We ran LMBJ on wurtzite AlSb (space group P63mc) and found that its computed minimum direct band gap is 1.506 eV. As measured, AlSb (F-43m) has a smallest direct gap of 2.27 eV (300 K).

We ran TASK on Cu2Pb4SeTe5 (space group P3m1, no. 156) and found that its density of electronic states g(E) within roughly 0.4 eV on either side of the Fermi level is 0.410 states/eV per atom.

We ran DFT-PBEsol on Y3Au2 (space group Cmmm) (remark: without LO-TO splitting) and found that its highest-frequency Γ mode without LO–TO splitting is 164 cm⁻¹.

When KHI2 (space group I4/mcm, no. 140) is calculated with DFT-HSE06, the θD from the mean sound velocity is 119.4 K.

When InMgZr2 (space group Pmmm, no. 47) (on the lattice of Zr2ZnIn) is calculated with DFT-PBEsol, the λep is 0.339 and the electronic mean free path at room temperature is 6.699 nm.

When Cd4S3Se (space group P-4m2, no. 115) is calculated with DFT-r2SCAN (remark: without LO-TO splitting), the highest-frequency Γ mode without LO–TO splitting is 285 cm⁻¹.

We ran DFT-HSE06 on Al2In3P2As3 (space group R3m, no. 160) and found that its formation energy is -0.4 eV per atom.

We ran DFT-PBEsol on YInSc2N4 (space group P2/m, no. 10) and found that its K0 is 190 GPa.

We ran r2SCAN+SOC on RhLaAsF (space group P4/nmm, no. 129) and found that its computed band-gap energy is 0.0 eV.

When Zn3HgS3Se (space group P3m1, no. 156) is calculated with optB88-vdW+U, the orientationally averaged effective hole mass (harmonic average) is 0.416 m₀.

When B2 IrY (space group Pm-3m, no. 221) is calculated with DFT-r2SCAN, the calculated density is 11.71 g/cm^3, the average nearest-neighbor distance ⟨dNN⟩ is 2.958 Å, the cell length a is 3.416 Å and the mean distance between the iridium site and the 8 closest atoms is 2.958 Å. In experiments on it, a = 3.4 Å.

When SnScMg2 (space group P4/mmm, no. 123) is calculated with PET-OMat-S (machine-learned potential), the Hill-averaged shear modulus GH is 40.56 GPa, the VRH Young's modulus is 96.88 GPa, the c11 is 102.5 GPa, the c12 is 40.57 GPa, the c13 is 23.85 GPa and the c33 is 95.87 GPa.

When Sc2TeS (space group R3m, no. 160) is calculated with BEEF-vdW, the avg. Fermi velocity vF is 2.674 10⁵ m/s.

We ran DFT-r2SCAN on Mg2SnGeAs3P (space group P1) and found that its low-frequency dielectric constant is 12.

We ran DFT-r2SCAN on IrNbTaTi (space group F-43m, no. 216) (-1.5% biaxial strain in the (001) plane, other dimensions held) and found that its density of electronic states g(E) within roughly 0.2 eV on either side of the Fermi level is 0.716 states/eV per atom, its avg. Fermi velocity vF is 3.734 10⁵ m/s, its E_strained − E_unstrained is 11.74 meV/atom and its mean in-plane stress σ∥ (positive = tensile) is -8.185 GPa.

When Ir2AuZn3 (space group P4/mmm) is calculated with PET-OMAD-S (machine-learned potential), the Hill-averaged shear modulus GH is 63.24 GPa, the VRH Young's modulus is 170.3 GPa, the c11 is 222.3 GPa, the c12 is 169.8 GPa, the c13 is 154.9 GPa and the c33 is 261.7 GPa.

When Al2PtTi (space group P4/mmm, no. 123) is calculated with DFT (LDA), the mean atomic volume is 14 Å3/atom.

When PtMo5 (space group Cmmm, no. 65) is calculated with DFT-PBEsol, the softest optical mode frequency at q = 0 (negative if unstable) is 60.90 cm⁻¹.

When NiO2F2 (space group P-1, no. 2) (+2.4% uniaxial strain along [010], other dimensions held) is calculated with HISS, the computed band-gap energy is 2.6 eV.

We ran mBEEF on PbCuSb (space group P213, no. 198) and found that its formation energy is 0.1 eV per atom.

When TaLaSbO (space group P4/nmm, no. 129) is calculated with SevenNet-l3i5 (machine-learned potential), the mean atomic volume is 22 Å3/atom.

We ran mBEEF on IrAgZn4Si2 (space group P-6m2) and found that its formation energy is 0.0 eV per atom.

When CsBaBr3 (space group Pnma) is calculated with r2SCAN+rVV10+SOC, the mean atomic volume is 40 Å3/atom.

When AgPN2 (space group I-42d, no. 122) (at 4 GPa) is calculated with DFT-r2SCAN, the cell length a is 4.836 Å, the lattice parameter c is 7.400 Å, the calculated density is 6.402 g/cm^3, the average nearest-neighbor distance ⟨dNN⟩ is 1.820 Å, the minimum distance from N to its nearest neighbors is 1.635 Å and the longest N bond length in the first coordination shell is 1.635 Å.

We ran DFT-HSE06 on AgCoBa2C (space group P4/mmm, no. 123) and found that its c33 is 217.0 GPa, its c44 is 8.36 GPa, its ν (Hill average) is 0.313, its aggregate compressional wave velocity VP is 3.677 km s⁻¹, its aggregate shear-wave velocity VS is 1.917 km s⁻¹ and its θD from the mean sound velocity is 218.4 K.

We ran DFT-HSE06 on PtIr (space group Pmma, no. 51) and found that its mean atomic volume is 15 Å3/atom.

We ran DFT-r2SCAN on K2RbErI6 (space group R3) (remark: without LO-TO splitting) and found that its highest-frequency Γ mode without LO–TO splitting is 128 cm⁻¹.

We ran DFT-HSE06 on ScInO3 (space group R32, no. 155) and found that its computed band-gap energy is 4.5 eV.

We ran PET-OMat-S (machine-learned potential) on cadmium gallate (space group Fd-3m, no. 227) (on the lattice of ZnGa2O4) (remark: without LO-TO splitting) and found that its highest-frequency Γ mode without LO–TO splitting is 766 cm⁻¹.

When Ca2MgNSb (space group P4/mmm) is calculated with DFT-r2SCAN, the cell length a is 4.912 Å, the lattice parameter c is 4.303 Å, the calculated density is 3.842 g/cm^3 and the average nearest-neighbor distance ⟨dNN⟩ is 2.496 Å.

We ran LAK on Ge2BiSbSe5 (space group Cm, no. 8) (+1% uniaxial strain along [100]) and found that its computed band-gap energy is 0.3 eV.

When TaNi2In (space group Fm-3m) is calculated with DFT-r2SCAN, the softest optical mode frequency at q = 0 (negative if unstable) is 138.5 cm⁻¹.